Simulation summary

Within r2SCAN+rVV10, one Ar atom in glassy GeSe (at one cell's bottleneck, in a ring of 8 Ge and 5 Se atoms, centred 1.97 Å from the nearest atom of the undisturbed glass, closest contact Ar to Se 2.93 Å, at the transition state) (remark: a learned potential made the glass; the top is approximate, as no saddle converged) is found to have a Bader charge of Ar of -0.05 e, a largest displacement of an atom of the glass of 1.10 Å and a strain energy of the glass of 0.97 eV.